Relaxed structures from a DFT study of these cases:
- a Si vacancy with N in place of C beside it near the interface of SiO2 on the polar faces of 4H-SiC
- a Si vacancy near the interface of SiO2 on the polar faces of 4H-SiC

They can include metastable forms and reference structures, such as a clean host or a free molecule. Learned potentials proposed many of the starting structures, and made any amorphous part.

A periodic cell (C90H8NO63Si119, net moment 1 μB), relaxed in HSE06:
281
Lattice="11.0972 0 0 -0.4268 11.089 0 -0.8096 0.6209 25.9901" pbc="T T T"
C 4.057 4.635 0.512
C 3.165 7.626 0.637
C 7.961 1.049 0.741
C 4.933 1.634 0.656
C 0.967 5.301 0.731
C 6.152 6.864 0.712
C 8.27 9.033 0.711
C 10.848 0.115 0.778
C 1.884 2.383 0.769
C 10.011 3.053 0.801
C 7.029 3.892 0.789
C 9.181 6.069 0.813
C 0.18 8.292 0.815
C 5.303 9.819 0.79
C 2.316 10.562 0.77
Si 3.625 2.898 1.241
Si 2.749 5.853 1.179
Si 5.732 5.131 1.302
Si 4.873 8.088 1.341
Si 7.031 10.329 1.281
Si 1.457 0.664 1.391
Si 6.595 2.177 1.36
Si 0.604 3.58 1.394
Si 8.734 4.321 1.399
Si -0.229 6.586 1.443
Si 7.851 7.323 1.357
Si 1.893 8.821 1.354
Si 9.978 9.502 1.385
Si 4.032 11.044 1.371
Si 9.63 1.366 1.509
C 2.75 5.844 3.13
C 6.592 2.152 3.243
C 3.619 2.898 3.166
C 5.724 5.113 3.202
C 7.873 7.321 3.239
C 4.876 8.074 3.222
C 1.904 8.807 3.239
C 7.032 10.314 3.198
C 4.034 11.036 3.248
C 1.467 0.67 3.267
C 9.6 1.389 3.341
C 0.617 3.609 3.269
C 8.734 4.358 3.269
C -0.224 6.572 3.294
C 9.996 9.523 3.264
Si 5.307 3.387 3.845
Si 2.34 4.125 3.822
Si 4.447 6.346 3.829
Si 6.588 8.574 3.841
Si 6.169 0.43 3.867
Si 3.184 1.179 3.861
Si 0.209 1.896 3.926
Si 8.296 2.634 3.895
Si 10.443 4.845 3.896
Si 7.436 5.595 3.856
Si 1.495 7.072 3.853
Si 9.581 7.805 3.889
Si 3.606 9.308 3.871
Si 0.615 10.028 3.882
Si 8.722 10.751 3.905
C 5.311 3.379 5.741
C 2.343 4.122 5.728
C 7.441 5.596 5.744
C 4.454 6.35 5.735
C 1.493 7.073 5.744
C 6.587 8.568 5.741
C 6.168 0.417 5.757
C 3.184 1.171 5.762
C 0.2 1.897 5.797
C 8.295 2.633 5.774
C 10.442 4.85 5.772
C 9.586 7.808 5.768
C 3.608 9.305 5.765
C 0.617 10.032 5.771
C 8.72 10.755 5.784
Si 1.481 0.668 6.402
Si 9.577 1.396 6.386
Si 6.584 2.138 6.379
Si 3.612 2.892 6.385
Si 0.64 3.629 6.379
Si 8.726 4.363 6.374
Si 5.727 5.109 6.353
Si 2.761 5.84 6.374
Si -0.216 6.579 6.37
Si 7.866 7.329 6.355
Si 4.886 8.075 6.388
Si 1.902 8.8 6.381
Si 10.008 9.532 6.399
Si 7.011 10.279 6.402
Si 4.038 11.026 6.396
C 5.722 5.107 8.227
C -0.21 6.584 8.245
C 7.865 7.337 8.222
C 1.48 0.67 8.29
C 9.577 1.395 8.256
C 6.581 2.128 8.259
C 3.613 2.886 8.282
C 0.645 3.629 8.255
C 8.73 4.362 8.252
C 2.76 5.835 8.261
C 4.891 8.085 8.311
C 1.901 8.803 8.26
C 10.008 9.537 8.281
C 7.011 10.283 8.294
C 4.037 11.022 8.292
Si 10.041 3.11 8.847
Si 6.989 3.861 8.834
Si 9.162 6.122 8.824
Si 7.877 0.923 8.919
Si 4.882 1.657 8.942
Si 1.91 2.402 8.92
Si 4.034 4.609 8.909
Si 1.056 5.347 8.907
Si 6.17 6.823 8.87
Si 3.176 7.562 8.893
Si 0.199 8.304 8.897
Si 8.29 9.045 8.896
Si 2.334 10.52 8.906
Si -0.664 11.268 8.903
Si 5.315 9.814 8.966
C 10.052 3.097 10.706
C 6.985 3.836 10.684
C 9.17 6.13 10.673
C 6.305 6.679 10.709
C 2.986 7.499 10.732
N 5.363 10.011 10.734
C 7.893 0.926 10.827
C 1.908 2.406 10.824
C 4.035 4.6 10.818
C 1.048 5.33 10.816
C 0.178 8.306 10.788
C 8.26 9.056 10.79
C 2.36 10.517 10.793
C -0.661 11.275 10.791
C 4.877 1.66 10.869
Si 8.731 4.36 11.088
Si 1.485 0.67 11.397
Si 9.594 1.431 11.447
Si 6.61 2.159 11.446
Si 5.758 5.067 11.402
Si -0.249 6.563 11.393
Si 7.886 7.315 11.408
Si 1.893 8.814 11.427
Si 9.994 9.551 11.385
Si 6.979 10.291 11.413
Si 4.062 10.989 11.447
Si 3.599 2.898 11.496
Si 0.601 3.615 11.453
Si 2.768 5.82 11.459
C 8.738 4.342 12.811
C 10.01 9.558 13.248
C 1.478 0.672 13.252
C 5.816 5.075 13.279
C -0.279 6.531 13.293
C 7.901 7.273 13.301
C 1.882 8.796 13.298
C 7.002 10.272 13.309
C 9.587 1.454 13.42
C 6.625 2.173 13.375
C 0.565 3.623 13.404
C 2.788 5.852 13.355
C 4.033 10.968 13.373
C 3.582 2.916 13.457
Si 10.195 4.791 13.838
Si 7.639 5.435 13.795
Si 9.607 7.816 13.845
C 4.925 8.058 13.774
Si 3.165 1.137 13.938
Si 8.359 2.881 13.866
Si 1.428 7.066 13.892
Si 0.61 10.045 13.874
Si 8.726 10.778 13.907
Si 6.168 0.428 13.962
Si 0.23 1.87 13.987
Si 5.35 3.399 13.961
Si 2.246 4.19 14.04
Si 4.546 6.265 13.953
Si 6.694 8.536 14.018
Si 3.53 9.241 14.084
C 8.724 4.401 15.128
H 1.277 7.128 15.34
O 9.596 7.965 15.474
O 0.644 10.214 15.517
O 8.76 10.535 15.541
O 6.056 0.449 15.579
O 2.964 0.993 15.568
O 0.448 1.66 15.646
O 5.515 3.575 15.596
O 4.753 6.075 15.58
O 7.065 8.581 15.635
O 1.993 4.477 15.656
O 3.233 9.001 15.703
Si 8.559 9.03 16.138
Si 1.537 0.531 16.207
H 8.709 4.438 16.213
Si 5.171 4.841 16.54
Si 6.211 0.77 17.141
H 10.404 1.779 17.078
Si 2.398 5.114 17.099
O 2.453 6.729 17.099
Si 3.044 8.243 17.138
O 7.452 1.784 17.32
O 3.861 4.508 17.424
O 4.887 1.5 17.739
O 6.258 5.222 17.664
O 8.823 8.972 17.705
O 4.519 8.205 17.784
O 1.241 11.468 17.806
O 10.02 1.558 17.936
O 6.046 10.43 17.866
O 2.037 9.049 18.115
O 1.495 4.574 18.327
Si 8.611 2.165 18.38
O 8.716 3.787 18.509
Si 5.571 9.08 18.625
O 8.948 6.491 18.706
Si 8.404 8.005 18.927
Si 1.466 10.311 18.95
O 6.792 8.092 18.992
Si 4.54 2.219 19.154
O 2.976 2.59 19.297
Si 5.87 5.029 19.265
O 5.457 3.487 19.471
Si 8.694 5.083 19.481
Si 1.874 3.704 19.656
H 4.831 5.95 19.716
O 0.052 10.052 19.673
O 8.182 1.464 19.774
O 4.867 9.54 19.99
O 7.22 5.235 20.131
O 0.518 3.005 20.196
O 2.511 10.647 20.162
O 4.962 1.143 20.271
O 9.038 8.603 20.273
O 9.784 4.862 20.643
Si 4.06 10.75 20.667
Si 10.079 9.7 20.829
O 2.425 4.658 20.874
Si 8.666 1.174 21.281
Si -0.523 3.606 21.294
O 9.234 10.984 21.329
O 9.527 2.473 21.738
O 1.054 6.701 21.766
O -0.244 9.016 22.077
O 7.338 0.948 22.2
Si 1.651 5.248 22.176
O 4.52 10.675 22.218
O 0.408 4.223 22.489
Si 0.194 7.637 22.767
Si 5.62 11.53 23.062
O 9.973 6.792 23.223
O 2.534 5.495 23.51
O 5.215 1.567 23.838
O 8.831 4.463 24.127
O 1.145 7.923 24.051
O 4.12 3.702 24.242
O 9.753 2.033 24.337
O 5.072 5.999 24.324
O 3.931 8.189 24.286
O 6.671 8.252 24.302
O 6.168 10.659 24.294
O 2.623 1.587 24.383
O 2.377 10.121 24.35
O 8.71 10.379 24.359
O -0.003 11.254 24.352
Si 9.59 5.878 24.491
Si 3.678 5.176 24.615
Si 4.078 2.205 24.762
Si 5.313 7.519 24.836
Si 2.437 8.567 24.779
Si 7.311 9.679 24.847
Si 1.496 11.327 24.92
Si 9.63 11.632 24.907
Si 8.794 3.124 25.068
O -0.099 5.67 25.31
O 7.443 2.147 25.356
O 8.552 6.765 25.372
H 0.992 3.012 25.666
H 6.249 4.501 25.685
H -0.648 8.869 25.711
H 4.464 10.451 25.688

A periodic cell (C90H8NO63Si119, net moment 3 μB), relaxed in HSE06:
281
Lattice="11.0972 0 0 -0.4268 11.089 0 -0.8096 0.6209 25.9901" pbc="T T T"
C 4.057 4.634 0.512
C 3.166 7.626 0.638
C 7.962 1.048 0.742
C 4.933 1.633 0.657
C 0.967 5.301 0.731
C 6.152 6.864 0.712
C 8.27 9.033 0.711
C 10.849 0.115 0.778
C 1.885 2.382 0.77
C 10.012 3.052 0.801
C 7.03 3.891 0.789
C 9.182 6.069 0.814
C 0.181 8.291 0.815
C 5.303 9.818 0.791
C 2.316 10.562 0.771
Si 3.626 2.897 1.242
Si 2.75 5.852 1.18
Si 5.733 5.13 1.303
Si 4.873 8.087 1.341
Si 7.032 10.328 1.282
Si 1.458 0.663 1.391
Si 6.595 2.176 1.361
Si 0.605 3.579 1.395
Si 8.735 4.32 1.4
Si -0.228 6.585 1.444
Si 7.851 7.323 1.357
Si 1.893 8.82 1.354
Si 9.979 9.501 1.386
Si 4.033 11.043 1.372
Si 9.631 1.366 1.509
C 2.75 5.843 3.131
C 6.593 2.151 3.244
C 3.619 2.897 3.166
C 5.725 5.112 3.202
C 7.874 7.32 3.239
C 4.876 8.073 3.223
C 1.905 8.806 3.24
C 7.032 10.313 3.199
C 4.034 11.035 3.249
C 1.468 0.669 3.268
C 9.6 1.388 3.342
C 0.617 3.609 3.27
C 8.734 4.357 3.269
C -0.223 6.571 3.294
C 9.997 9.523 3.264
Si 5.308 3.386 3.845
Si 2.341 4.124 3.823
Si 4.447 6.345 3.83
Si 6.588 8.572 3.842
Si 6.17 0.429 3.868
Si 3.185 1.178 3.862
Si 0.209 1.895 3.926
Si 8.297 2.634 3.896
Si 10.444 4.844 3.896
Si 7.436 5.594 3.856
Si 1.496 7.071 3.853
Si 9.582 7.805 3.889
Si 3.607 9.307 3.873
Si 0.616 10.027 3.882
Si 8.723 10.75 3.906
C 5.311 3.377 5.74
C 2.344 4.122 5.729
C 7.442 5.595 5.744
C 4.455 6.349 5.735
C 1.494 7.072 5.744
C 6.588 8.566 5.742
C 6.169 0.416 5.758
C 3.185 1.17 5.764
C 0.2 1.897 5.798
C 8.296 2.633 5.774
C 10.443 4.849 5.772
C 9.588 7.808 5.767
C 3.609 9.303 5.767
C 0.617 10.032 5.771
C 8.72 10.754 5.785
Si 1.481 0.668 6.403
Si 9.578 1.396 6.387
Si 6.585 2.137 6.379
Si 3.613 2.891 6.386
Si 0.641 3.628 6.38
Si 8.727 4.362 6.374
Si 5.728 5.107 6.353
Si 2.762 5.839 6.375
Si -0.214 6.579 6.37
Si 7.869 7.328 6.354
Si 4.886 8.073 6.39
Si 1.902 8.8 6.381
Si 10.009 9.531 6.399
Si 7.011 10.278 6.403
Si 4.038 11.025 6.397
C 5.724 5.105 8.225
C -0.208 6.584 8.245
C 7.87 7.337 8.219
C 1.48 0.67 8.291
C 9.577 1.394 8.257
C 6.582 2.126 8.26
C 3.614 2.886 8.283
C 0.646 3.629 8.256
C 8.731 4.361 8.252
C 2.76 5.835 8.261
C 4.892 8.081 8.315
C 1.901 8.804 8.26
C 10.008 9.537 8.281
C 7.01 10.281 8.295
C 4.037 11.02 8.295
Si 10.041 3.109 8.848
Si 6.99 3.86 8.834
Si 9.165 6.121 8.824
Si 7.877 0.921 8.92
Si 4.883 1.656 8.943
Si 1.911 2.402 8.921
Si 4.035 4.61 8.909
Si 1.057 5.347 8.908
Si 6.178 6.82 8.867
Si 3.173 7.564 8.893
Si 0.198 8.305 8.898
Si 8.291 9.045 8.896
Si 2.333 10.52 8.907
Si -0.664 11.268 8.904
Si 5.315 9.81 8.968
C 10.053 3.096 10.707
C 6.987 3.832 10.684
C 9.178 6.127 10.673
C 6.33 6.665 10.696
C 2.967 7.501 10.73
N 5.36 10.002 10.739
C 7.892 0.923 10.829
C 1.909 2.407 10.825
C 4.038 4.603 10.818
C 1.05 5.33 10.817
C 0.173 8.309 10.789
C 8.259 9.055 10.789
C 2.358 10.518 10.794
C -0.661 11.276 10.792
C 4.878 1.658 10.87
Si 8.733 4.36 11.088
Si 1.485 0.672 11.398
Si 9.594 1.43 11.449
Si 6.611 2.157 11.447
Si 5.763 5.067 11.4
Si -0.246 6.563 11.394
Si 7.894 7.311 11.405
Si 1.885 8.816 11.428
Si 9.991 9.553 11.385
Si 6.979 10.287 11.416
Si 4.06 10.987 11.45
Si 3.6 2.899 11.497
Si 0.601 3.615 11.454
Si 2.768 5.821 11.46
C 8.737 4.343 12.811
C 10.008 9.56 13.249
C 1.477 0.674 13.253
C 5.815 5.079 13.278
C -0.28 6.532 13.294
C 7.9 7.275 13.3
C 1.88 8.798 13.3
C 7.001 10.272 13.311
C 9.586 1.455 13.421
C 6.624 2.174 13.376
C 0.564 3.624 13.405
C 2.788 5.853 13.356
C 4.031 10.969 13.375
C 3.581 2.918 13.458
Si 10.195 4.792 13.839
Si 7.639 5.437 13.795
Si 9.606 7.817 13.845
C 4.922 8.063 13.786
Si 3.164 1.139 13.939
Si 8.358 2.882 13.867
Si 1.427 7.068 13.893
Si 0.608 10.046 13.875
Si 8.725 10.779 13.909
Si 6.167 0.429 13.963
Si 0.229 1.871 13.988
Si 5.349 3.401 13.961
Si 2.245 4.191 14.041
Si 4.545 6.267 13.956
Si 6.693 8.537 14.021
Si 3.527 9.244 14.091
C 8.723 4.403 15.128
H 1.277 7.129 15.342
O 9.596 7.967 15.474
O 0.641 10.216 15.518
O 8.759 10.536 15.543
O 6.055 0.45 15.58
O 2.963 0.995 15.569
O 0.448 1.662 15.647
O 5.515 3.577 15.595
O 4.752 6.076 15.582
O 7.066 8.581 15.637
O 1.993 4.478 15.657
O 3.224 9.006 15.709
Si 8.56 9.03 16.14
Si 1.536 0.532 16.208
H 8.708 4.441 16.213
Si 5.171 4.842 16.541
Si 6.21 0.771 17.142
H 10.402 1.781 17.079
Si 2.398 5.115 17.1
O 2.451 6.73 17.101
Si 3.04 8.245 17.142
O 7.451 1.784 17.322
O 3.861 4.509 17.425
O 4.886 1.501 17.741
O 6.257 5.223 17.665
O 8.824 8.973 17.707
O 4.517 8.206 17.785
O 1.242 11.468 17.807
O 10.02 1.56 17.937
O 6.045 10.431 17.866
O 2.034 9.047 18.121
O 1.494 4.574 18.328
Si 8.609 2.166 18.381
O 8.714 3.788 18.511
Si 5.57 9.081 18.625
O 8.947 6.492 18.708
Si 8.403 8.006 18.929
O 6.791 8.093 18.993
Si 1.464 10.313 18.952
Si 4.54 2.219 19.156
O 2.975 2.59 19.298
Si 5.869 5.03 19.266
O 5.456 3.488 19.472
Si 8.692 5.085 19.483
Si 1.873 3.704 19.657
H 4.829 5.95 19.716
O 0.05 10.055 19.675
O 8.182 1.464 19.775
O 4.865 9.541 19.991
O 7.219 5.237 20.133
O 0.517 3.006 20.197
O 2.509 10.649 20.164
O 4.961 1.144 20.272
O 9.036 8.604 20.274
O 9.784 4.864 20.645
Si 4.059 10.751 20.668
Si 10.078 9.701 20.831
O 2.425 4.659 20.874
Si 8.665 1.175 21.282
Si -0.523 3.607 21.295
O 9.233 10.985 21.332
O 9.526 2.475 21.739
O 1.054 6.702 21.767
O -0.245 9.017 22.078
O 7.337 0.949 22.201
Si 1.651 5.249 22.177
O 4.519 10.675 22.219
O 0.407 4.224 22.49
Si 0.194 7.637 22.768
Si 5.62 11.53 23.063
O 9.973 6.792 23.224
O 2.534 5.495 23.51
O 5.216 1.567 23.84
O 8.832 4.462 24.128
O 1.145 7.923 24.052
O 4.119 3.701 24.243
O 9.754 2.033 24.338
O 5.072 5.997 24.325
O 3.931 8.188 24.287
O 6.671 8.252 24.303
O 6.168 10.658 24.295
O 2.623 1.587 24.385
O 2.378 10.12 24.352
O 8.71 10.379 24.359
O -0.002 11.252 24.353
Si 9.591 5.878 24.492
Si 3.678 5.175 24.616
Si 4.078 2.205 24.763
Si 5.313 7.518 24.837
Si 2.437 8.566 24.78
Si 7.311 9.678 24.848
Si 1.497 11.326 24.921
Si 9.63 11.631 24.907
Si 8.795 3.123 25.069
O -0.099 5.669 25.311
O 7.444 2.146 25.357
O 8.552 6.764 25.372
H 0.993 3.011 25.666
H 6.25 4.5 25.685
H -0.647 8.868 25.711
H 4.465 10.451 25.689

A periodic cell (C90H8NO63Si119, charge -1, net moment 2 μB), relaxed in HSE06:
281
Lattice="11.0972 0 0 -0.4268 11.089 0 -0.8096 0.6209 25.9901" pbc="T T T"
C 4.057 4.636 0.512
C 3.165 7.627 0.637
C 7.963 1.05 0.742
C 4.935 1.635 0.656
C 0.968 5.302 0.733
C 6.152 6.865 0.712
C 8.27 9.035 0.711
C 10.85 0.116 0.778
C 1.885 2.384 0.77
C 10.013 3.054 0.802
C 7.03 3.893 0.789
C 9.182 6.071 0.814
C 0.181 8.293 0.815
C 5.304 9.82 0.79
C 2.317 10.564 0.772
Si 3.627 2.899 1.244
Si 2.75 5.854 1.184
Si 5.733 5.132 1.306
Si 4.873 8.089 1.343
Si 7.032 10.33 1.285
Si 1.458 0.665 1.394
Si 6.596 2.178 1.364
Si 0.606 3.582 1.399
Si 8.736 4.323 1.403
Si -0.228 6.587 1.447
Si 7.851 7.325 1.359
Si 1.893 8.822 1.357
Si 9.979 9.503 1.388
Si 4.034 11.045 1.375
Si 9.632 1.368 1.512
C 2.751 5.845 3.131
C 6.594 2.153 3.243
C 3.621 2.899 3.166
C 5.725 5.115 3.202
C 7.874 7.322 3.238
C 4.877 8.076 3.222
C 1.905 8.808 3.24
C 7.033 10.316 3.199
C 4.035 11.038 3.249
C 1.468 0.671 3.268
C 9.601 1.39 3.341
C 0.619 3.611 3.27
C 8.735 4.359 3.269
C -0.222 6.573 3.294
C 9.998 9.524 3.264
Si 2.342 4.127 3.828
Si 4.449 6.347 3.835
Si 6.589 8.575 3.846
Si 6.17 0.432 3.872
Si 3.185 1.181 3.866
Si 0.211 1.898 3.931
Si 8.298 2.636 3.9
Si 5.309 3.388 3.85
Si 10.445 4.846 3.901
Si 7.437 5.597 3.861
Si 1.497 7.074 3.858
Si 9.582 7.806 3.894
Si 3.608 9.309 3.877
Si 0.617 10.029 3.887
Si 8.725 10.753 3.909
C 5.312 3.381 5.741
C 2.345 4.125 5.73
C 7.442 5.598 5.744
C 4.456 6.352 5.735
C 1.495 7.074 5.745
C 6.589 8.569 5.74
C 6.17 0.419 5.757
C 3.186 1.174 5.762
C 0.202 1.899 5.798
C 8.297 2.635 5.774
C 10.444 4.851 5.773
C 9.588 7.81 5.768
C 3.61 9.306 5.766
C 0.619 10.033 5.772
C 8.723 10.757 5.783
Si 1.483 0.67 6.41
Si 9.579 1.398 6.393
Si 6.586 2.14 6.386
Si 3.614 2.895 6.394
Si 0.642 3.631 6.387
Si 8.728 4.365 6.381
Si 5.729 5.111 6.362
Si 2.764 5.843 6.384
Si -0.213 6.581 6.378
Si 7.869 7.33 6.362
Si 4.888 8.077 6.398
Si 1.905 8.802 6.39
Si 10.01 9.533 6.405
Si 7.014 10.28 6.407
Si 4.039 11.028 6.401
C 5.724 5.11 8.228
C -0.207 6.585 8.246
C 7.869 7.338 8.222
C 1.482 0.672 8.292
C 9.58 1.396 8.257
C 6.583 2.129 8.26
C 3.615 2.889 8.284
C 0.648 3.631 8.257
C 8.732 4.363 8.251
C 2.763 5.839 8.264
C 4.894 8.087 8.31
C 1.904 8.804 8.262
C 10.01 9.538 8.282
C 7.015 10.285 8.289
C 4.037 11.025 8.289
Si 6.989 3.863 8.843
Si 9.165 6.124 8.832
Si 7.879 0.923 8.926
Si 1.913 2.404 8.929
Si 10.043 3.111 8.854
Si 4.037 4.614 8.922
Si 1.06 5.35 8.918
Si 6.174 6.826 8.885
Si 3.181 7.567 8.911
Si 0.201 8.305 8.907
Si 8.291 9.046 8.903
Si 2.336 10.52 8.914
Si -0.662 11.268 8.91
Si 4.884 1.658 8.95
Si 5.318 9.819 8.967
C 10.056 3.097 10.707
C 6.986 3.835 10.687
C 9.177 6.129 10.675
C 6.313 6.679 10.71
C 2.989 7.505 10.742
N 5.37 10.038 10.713
C 7.897 0.926 10.827
C 1.911 2.406 10.827
C 4.04 4.606 10.823
C 1.053 5.329 10.819
C 0.176 8.308 10.79
C 8.259 9.054 10.79
C 2.361 10.516 10.795
C -0.659 11.275 10.793
C 4.877 1.662 10.869
Si 8.732 4.362 11.09
Si 1.489 0.668 11.404
Si 6.612 2.159 11.449
Si 5.764 5.081 11.415
Si -0.246 6.562 11.398
Si 7.88 7.308 11.414
Si 1.897 8.807 11.437
Si 9.991 9.548 11.39
Si 6.976 10.287 11.419
Si 9.596 1.431 11.452
Si 3.604 2.903 11.503
Si 0.604 3.617 11.458
Si 2.775 5.833 11.473
Si 4.066 10.985 11.454
C 8.741 4.338 12.812
C 1.479 0.668 13.257
C 5.818 5.074 13.288
C -0.28 6.529 13.295
C 7.902 7.268 13.299
C 1.877 8.792 13.3
C 10.008 9.556 13.25
C 7 10.271 13.305
C 9.588 1.451 13.42
C 6.626 2.171 13.374
C 0.567 3.62 13.407
C 2.786 5.85 13.36
C 4.035 10.964 13.37
C 3.583 2.913 13.458
C 4.919 8.05 13.631
Si 10.197 4.79 13.837
Si 7.637 5.436 13.79
Si 9.597 7.811 13.842
Si 3.174 1.128 13.937
Si 8.359 2.878 13.863
Si 4.562 6.326 13.939
Si 1.43 7.065 13.89
Si 0.614 10.034 13.876
Si 8.716 10.771 13.903
Si 6.167 0.42 13.952
Si 0.231 1.867 13.986
Si 5.352 3.404 13.96
Si 2.253 4.195 14.039
Si 6.621 8.511 13.978
Si 3.58 9.182 14.048
C 8.726 4.399 15.125
H 1.269 7.121 15.339
O 9.588 7.963 15.473
O 0.635 10.213 15.52
O 8.749 10.534 15.539
O 6.056 0.456 15.574
O 2.964 0.997 15.569
O 0.444 1.657 15.649
O 5.514 3.552 15.6
O 4.731 6.048 15.575
O 7.046 8.576 15.607
O 1.997 4.464 15.662
O 3.209 9.006 15.688
Si 8.529 9.021 16.112
Si 1.538 0.527 16.199
H 8.712 4.435 16.21
Si 5.164 4.83 16.526
Si 6.206 0.771 17.131
H 10.398 1.754 17.064
Si 2.408 5.113 17.093
O 2.454 6.726 17.107
Si 3.041 8.246 17.108
O 7.445 1.787 17.325
O 3.865 4.496 17.437
O 4.884 1.498 17.743
O 6.256 5.206 17.657
O 8.799 8.97 17.687
O 4.512 8.208 17.776
O 1.243 11.468 17.803
O 10.02 1.561 17.932
O 6.043 10.436 17.868
O 2.039 9.041 18.113
O 1.499 4.576 18.328
Si 8.61 2.165 18.373
O 8.717 3.785 18.516
Si 5.565 9.079 18.611
O 8.942 6.492 18.707
Si 8.393 8.008 18.91
Si 1.47 10.305 18.935
O 6.782 8.09 18.995
Si 4.537 2.218 19.153
O 2.971 2.584 19.308
Si 5.861 5.026 19.251
O 5.451 3.485 19.484
Si 8.683 5.086 19.479
Si 1.873 3.705 19.65
H 4.825 5.949 19.705
O 0.057 10.05 19.669
O 8.186 1.466 19.773
O 4.869 9.539 19.986
O 7.209 5.235 20.127
O 0.513 3.013 20.195
O 2.509 10.644 20.158
O 4.958 1.143 20.275
O 9.033 8.607 20.257
O 9.771 4.866 20.65
Si 4.059 10.747 20.657
Si 10.077 9.698 20.815
O 2.423 4.654 20.878
Si 8.668 1.173 21.276
Si -0.529 3.61 21.29
O 9.236 10.983 21.326
O 9.528 2.472 21.74
O 1.055 6.701 21.768
O -0.252 9.013 22.07
O 7.34 0.946 22.198
Si 1.649 5.245 22.175
O 4.519 10.672 22.214
O 0.401 4.226 22.489
Si 0.192 7.639 22.763
Si 5.618 11.528 23.054
O 9.973 6.793 23.225
O 2.53 5.491 23.513
O 5.215 1.565 23.835
O 1.144 7.928 24.047
O 8.832 4.464 24.128
O 4.123 3.703 24.243
O 9.755 2.035 24.34
O 5.069 6 24.323
O 3.929 8.19 24.287
O 6.669 8.254 24.303
O 6.167 10.659 24.29
O 2.625 1.588 24.385
O 2.378 10.123 24.352
O 8.709 10.382 24.36
O -0.002 11.255 24.354
Si 9.592 5.879 24.493
Si 3.676 5.176 24.617
Si 4.081 2.205 24.762
Si 5.311 7.52 24.838
Si 2.435 8.568 24.78
Si 7.31 9.682 24.848
Si 1.497 11.329 24.923
Si 9.63 11.633 24.909
Si 8.795 3.125 25.071
O -0.098 5.673 25.311
O 7.444 2.149 25.356
O 8.552 6.765 25.372
H 0.993 3.013 25.667
H 6.25 4.502 25.685
H -0.647 8.869 25.711
H 4.466 10.453 25.688
